DFT results

tetragonal ScTaSbO₆ (P4₂nm) by r2SCAN → V_zz(Sc) 2.52 ×10²¹ V/m², η of the EFG at Sc 0.15, absolute value of eQV_zz/h at the scandium nucleus 13.4 MHz, Sc NQR frequency ν_NQR (highest line) 2.87 MHz, V_zz(Ta) -19.7 ×10²¹ V/m², η of the EFG at Ta 0.46
monoclinic Tl₂Pb₂Te₃ (C2/m) by r2SCAN+rVV10 → V_zz(Tl) -5.47 ×10²¹ V/m², η of the EFG at Tl 0.31, V_zz(Pb) -19.1 ×10²¹ V/m², η of the EFG at Pb 0.03
tetragonal UOCl₄ (I4/m) by r2SCAN+rVV10 → V_zz(Cl) 6.06 ×10²¹ V/m², η of the EFG at Cl 0.10, absolute value of eQV_zz/h at the chlorine nucleus 12.0 MHz, Cl NQR frequency ν_NQR (highest line) 5.99 MHz
trigonal RbTl₃Cr₂Cl₉ (P3̄m1) by r2SCAN+U+rVV10 → V_zz(Rb) -5.42 ×10²¹ V/m², η of the EFG at Rb 0.11, absolute value of eQV_zz/h at the rubidium nucleus 17.5 MHz, Rb NQR frequency ν_NQR (highest line) 8.76 MHz, V_zz(Cr) -5.52 ×10²¹ V/m², η of the EFG at Cr 0.03
tetragonal TiNbN₂ (P4/mmm) by r2SCAN → V_zz(Nb) -1.31 ×10²¹ V/m², η of the EFG at Nb 0.00, absolute value of eQV_zz/h at the niobium nucleus 10.1 MHz, Nb NQR frequency ν_NQR (highest line) 1.69 MHz
tetragonal TmCu₂Si₂ (I4/mmm) by r2SCAN → V_zz(Cu) -1.29 ×10²¹ V/m², η of the EFG at Cu 0.00, absolute value of eQV_zz/h at the copper nucleus 6.85 MHz, Cu NQR frequency ν_NQR (highest line) 3.42 MHz, V_zz(Si) 0.89 ×10²¹ V/m², η of the EFG at Si 0.00
Ti2ZnC (R-3m) by r2SCAN → V_zz(Ti) 3.12 ×10²¹ V/m², η of the EFG at Ti 0.00, absolute value of eQV_zz/h at the titanium nucleus 18.6 MHz, Ti NQR frequency ν_NQR (highest line) 3.99 MHz, V_zz(Zn) -8.54 ×10²¹ V/m², η of the EFG at Zn 0.00
tetragonal GaAlTeO₆ (P4₂nm) by r2SCAN → V_zz(Ga) -1.79 ×10²¹ V/m², η of the EFG at Ga 0.99, absolute value of eQV_zz/h at the gallium nucleus 7.39 MHz, Ga NQR frequency ν_NQR (highest line) 4.26 MHz, V_zz(Al) -0.69 ×10²¹ V/m², η of the EFG at Al 0.01
rhombohedral Sc₂ZrZn₉ (R3̄m) by r2SCAN → V_zz(Sc) 0.30 ×10²¹ V/m², η of the EFG at Sc 0.05, absolute value of eQV_zz/h at the scandium nucleus 1.59 MHz, Sc NQR frequency ν_NQR (highest line) 0.340 MHz, V_zz(Zr) -1.00 ×10²¹ V/m², η of the EFG at Zr 0.58
ZrNb2Fe9 (R-3m) by r2SCAN → V_zz(Zr) 6.72 ×10²¹ V/m², η of the EFG at Zr 0.00, absolute value of eQV_zz/h at the zirconium nucleus 28.6 MHz, Zr NQR frequency ν_NQR (highest line) 8.58 MHz, V_zz(Nb) 2.04 ×10²¹ V/m², η of the EFG at Nb 0.00
Rb3TlBr4 (I4/mmm) by r2SCAN+rVV10 → V_zz(Tl) -1.99 ×10²¹ V/m², η of the EFG at Tl 0.00
hexagonal YScZn (P6₃/mmc) by r2SCAN → V_zz(Zn) -0.91 ×10²¹ V/m², η of the EFG at Zn 0.00, absolute value of eQV_zz/h at the zinc nucleus 2.70 MHz, Zn NQR frequency ν_NQR (highest line) 0.809 MHz